According to PBE+D3(BJ), CdHg3I5Br3 (Pmm2) has a mixing energy relative to CdHg3I8 and CdHg3Br8 in the Pmm2 structure of -0.621 meV per atom.